Calculated properties

formula; system; method; shortest centre–ligand Y–Cl bond distance [Å]; maximum centre-to-ligand Y–Cl distance [Å]; shortest centre–ligand Y–C bond distance [Å]; maximum centre-to-ligand Y–C distance [Å]; smallest C2H4-Y-Cl angle [degrees]; largest C2H4-Y-Cl angle [degrees]
gaseous YCl3(C2H4)⁻; doublet, anion of: trichloro(ethylene)yttrium; ωB97X-D3(BJ); 2.523; 2.534; 2.494; 2.519; 105; 112